Simulation summary

PW91 run on ordered In0.75Ga0.25P (P-43m) (remark: doubtful: it includes the strain energy of another functional's geometry) finished: energy of mixing ΔE_mix (reference states: GaP and InP, both in space group F-43m) = 16.67 meV per atom
PET-OMat-S (machine-learned potential) run on luzonite-type In0.25Ga0.75P (P-43m) finished: energy of mixing ΔE_mix (reference states: GaP and InP, both in space group F-43m) = 20.10 meV per atom